Computed values

| compound | space group | theory | a-axis Seebeck coefficient αa (undoped, T = 600 K) [μV/K] | a-axis Seebeck coefficient αa (undoped, T = 900 K) [μV/K] | thermoelectric power of the undoped crystal parallel to the b axis at 600 K [μV/K] | thermoelectric power of the undoped crystal parallel to the b axis at 900 K [μV/K] | thermopower S (undoped, c direction, 600 K) [μV/K] | thermopower S (undoped, c direction, 900 K) [μV/K] |
|---|---|---|---|---|---|---|---|---|
| AgPS | Pnma | HSE06 with spin–orbit coupling | 730 | 548 | -195 | -185 | 345 | 273 |